DFT results

| crystal | method | remark | standard deviation over sites of the Fermi level, counted upwards from the conduction band minimum, at which the ion takes two electrons and parts into a neutral O vacancy and a distant ion (charge +1) [eV] |
|---|---|---|---|
| F occupying the oxygen site in amorphous 3:2:1 In-Ga-Zn oxide | HSE06 | a learned potential made the glass; not checked against measurements; some of the neutral vacancies are shallow in r2SCAN, and may ionise in a larger cell | 0.15 |